Task: estimate the r2SCAN+rVV10 result for freestanding monolayer h-BN with Ru substituted at the B site.
Answer: stable defect charge q (EF = midgap) 0.00 e

Task: estimate the rev-vdW-DF2 result for the reaction Sc(N(CH3)2)* → Sc(CH3NCH2)* + H* on Sc/Si-terminated ScSi(010) (axes c < a < b) (remark: this method missed its lab check; the barrier may be too low, as DFT didn't follow the whole path).
Answer: activation energy from the adsorbed reactant 0.61 eV

Q: What does PBE0-D3(BJ)//ωB97X-D3(BJ) give for the pre-reaction complex for the gas-phase abstraction reaction Ta(CH₃O)₅ + NH₂ → Ta(CH₃O)₄(HCHO) + NH₃ (doublet state) (remark: not checked against measurements)?
A: The ΔH_298 with respect to the isolated reactants is -56.5 kJ/mol.

Q: What does DFT-HSE06 give for a substitutional Rh impurity at the Pb site (Rh_Pb) in ordered PbZr₀.₅Ti₀.₅O₃ (R3m, no. 160) (substitutional site 3a, coordination number 9 with O ligands, mean bond length at the site 2.77 Å)?
A: The closest rhodium–oxygen distance, charge state +1 is 1.90 Å, the off-center displacement of Rh (charge state +1) is 0.86 Å, the closest rhodium–oxygen distance, charge state 0 is 2.05 Å, the off-center displacement of Rh (charge state 0) is 1.69 Å, the closest rhodium–oxygen distance, charge state -1 is 2.07 Å and the off-center displacement of Rh (charge state -1) is 1.56 Å.

Task: estimate the DFT-r2SCAN result for wurtzite AlN with Mg on 18.8% of the cation sites and compensating vacancies on 6.25% of the N sites (σ = 0, Al₃₉Mg₉N₄₅ SQS (one configuration), homogeneous P reversal, wurtzite → h-BN-like → inverted wurtzite).
Answer: spontaneous polarization Ps (half the switched charge along c) 111.4 μC cm⁻²

Q: What does r2SCAN-D4/SMD//B3LYP-D4 give for Si-O hydrolysis of SiF₃-OSn(OH)₃(aq) by H2O (Sn silicate cluster) (associative mechanism, in pure water, 3 extra water molecules treated explicitly) (remark: this method missed its lab check; no saddle was found, so a constrained structure stands in for it; includes the metal's uptake of water; the metal may hold too few waters; forms with a further bridge, which can be much lower, were left out)?
A: The Gibbs free energy of the fourth transition state (Si-O bond cleavage) relative to the separated reactants at 25 °C is -32.1 kJ/mol.

Q: What does DFT-HSE06 give for La on Hf's site near the interface of monoclinic HfO2(001) on amorphous SiO2 (in monoclinic HfO₂, 0.9 Å from interface 2, at a 7-O coordinated site) (remark: one site in one model; a metastable level; involves a charge at which the stack's own anions bond to each other; this method missed its lab check; includes rebonding)?
A: The 1D configuration coordinate offset ΔQ, charge states +1/0 is 7.9 amu^½ Å.

Q: What does r2SCAN+rVV10//rev-vdW-DF2 give for Ni(CH2CHCH2)Cp adsorbed on Al-terminated NiAl(100) (remark: the same calculation in rev-vdW-DF2 missed its lab check)?
A: The ΔEf (ref. gaseous Ni(C3H5)(C5H5)) is -3.88 eV and the formation energy w.r.t. Ni(s) + CH₄(g) + H₂(g) is 7.02 eV.

Q: What does DD-PBE0 on HSE06 geometries give for a substitutional Zn impurity at the Y site (Zn_Y) in cubic Y₂O₃ (charge -2, spin 1/2, on the Y site with 6 O at a mean 2.28 Å, about C1 symmetry, nucleus: Zn with 3 O at 2.00 to 2.07 Å, part of the defect and with the most spin) (remark: this charge is never the stable one)?
A: The ⁶⁷Zn electric quadrupole coupling e²qQ/h is 26.8 MHz and the net spin within the atom's Voronoi cell is 0.343 electrons.

Q: What does r2SCAN on HSE06 geometries give for Sn on Hf's site next to Ta on Hf's site in monoclinic HfO2 (P21/c) (charge 0, spin 1/2, about C1 symmetry, nucleus: Sn with 7 O at 2.05 to 2.44 Å, part of the defect and with the most spin) (remark: this charge is never the stable one)?
A: The net spin within the atom's Voronoi cell is 0.353 electrons.

Q: What does DFT-r2SCAN give for B2 Hf1 (P6/mmm, no. 191) (structure type AlB₂, tensile axis ∥ [0001], other σij = 0)?
A: The tensile modulus at low strain is 421 GPa.

Task: estimate the RPBE//rev-vdW-DF2 result for atomic I adsorbed on Si-terminated tetragonal MoSi₂(112) precovered with 4.0 N(CH₃)₂ per nm² (surface cell area 1.24 nm²) (remark: the same calculation in rev-vdW-DF2 missed its lab check on clean surfaces).
Answer: binding energy to the surface (negative if bound) -1.62 eV and adsorption energy penalty vs. the clean surface (positive = weaker binding) 0.70 eV